We ran DFT-r2SCAN on He_i at the core of the undissociated screw dislocation in silicon (Fd-3m) (Burgers vector 1/2⟨110⟩, line along ⟨110⟩, core structure: glide set, reconstructed with a double period, one defect per 15.4 Å of line) and found that its distance between helium and its closest atom in the bulk, charge 0 is 2.40 Å, its Löwdin atomic charge on He in the bulk (q = 0) is 0.06 e and its relaxation volume in the bulk, charge state 0 is 4.4 Å3.